Task: estimate the DD-RSH-CAM result for Sn_B in h-boron nitride (P63/mmc, #194) (remark: this method missed its lab check on levels).
Answer: emission width at 300 K (electron capture at charge +1) 0.88 eV

Task: estimate the DFT-PBEsol result for the (332) surface of TiN (Fm-3m) (unreconstructed, vicinal to N-ended (111), lowest-energy edge termination in PBEsol at midway chemical potentials, whose least coordinated atom is N with 3 neighbours, with 0.67 fewer N atoms per period than the crystal and its terraces would have) (remark: not checked against measurements).
Answer: surface energy (chemical potentials midway between the pure elements' limits) 3.52 J/m2

Task: estimate the DFT-r2SCAN result for W substituting for Si at the coincidence interface of tetragonal WSi2(110) with Si-terminated 3C-SiC(111) (most stable site, one antisite atom per 0.71 nm², matched at 4:9 surface cells, rotated by 0.2°, SiC strained by -1.7% and -2.5%) (remark: an idealized interface, with no sites tried inside the SiC).
Answer: shortest W-C distance from the antisite atom 2.37 Å, shortest W-Si distance from the antisite atom 2.54 Å, shortest W-W distance from the antisite atom 2.62 Å, Bader charge of the W antisite atom 0.46 e, Hirshfeld magnetic moment of the W antisite atom 0.00 μB and Voronoi volume of the W antisite atom 14.5 Å³

Task: estimate the transition-state theory on optB88-vdW//r2SCAN+rVV10 (no better than guessing on published processes) result for the initial uptake of Mo(C6H6)2 after the inhibitor (dimethylamino)trimethylsilane (100 Pa; a full layer wherever it stays) on bare W(110) versus amorphous Si3N4 with 4.3 NH2 and 4.3 NH per nm² (precursor supplied at 10 Pa) (remark: r2SCAN+rVV10 missed its lab check on sticking probabilities; first steps on ideal surfaces, not a film's selectivity; one patch of a glass that a learned potential made; the limits are for a further step that takes 1 s or no time; the slab has a lower form; this approach missed its lab check on selectivity; uptake on Si3N4 may be too low; uptake on W(110) is rough).
Answer: lower limit of log10 of the uptake rate on W(110) over that on Si3N4 (150 °C) -1.3, lower limit of log10 of the uptake rate on W(110) over that on Si3N4 (250 °C) -0.9, lower limit of log10 of the uptake rate on W(110) over that on Si3N4 (350 °C) -0.7, upper limit of log10 of the uptake rate on W(110) over that on Si3N4 (150 °C) 1.3, upper limit of log10 of the uptake rate on W(110) over that on Si3N4 (250 °C) 1.0 and upper limit of log10 of the uptake rate on W(110) over that on Si3N4 (350 °C) 0.8

Q: What does r2SCAN on r2SCAN+rVV10 geometries give for the reaction B-O + NH3 → B-NH2 + H-O of one molecule with one B-O bond in borosilicate glass with an atomic ratio B:Si = 4:15 (modeled as Si30B8O72) (at the bond giving the lowest saddle point located) (remark: barely checked against measurements; the glass is a bond-switching model; probably about 0.2 eV too low, to judge by coupled cluster on molecules)?
A: The activation barrier (from the molecule's lowest state beside the bond) is 1.35 eV.

Task: estimate the PBE0-D3(BJ) result for gaseous Ge(thd)2 (thd: 2,2,6,6-tetramethyl-3,5-heptanedionato).
Answer: shortest Ge-O distance (centre to ligand) 1.946 Å, longest Ge-O distance (centre to ligand) 2.155 Å, intrinsic atomic orbital charge on the central Ge 0.83 e and Bader charge on the central Ge 1.41 e

Task: estimate the RPBE + dilute-defect thermodynamics result for V_Ca in calcium disilicide (CaSi2) (R-3m, #166) (remark: not checked against measurements).
Answer: effective formation energy at low temperature (stoichiometric crystal) 0.75 eV

Task: estimate the B2GP-PLYP-D3(BJ)//ωB97X-D3(BJ) result for the gas-phase dissociative ionization e⁻ + SiF2(NEtMe) → SiF(NEtMe) + F⁺ + 2 e⁻ (remark: not checked against measurements).
Answer: thermochemical threshold energy at 0 K 21.85 eV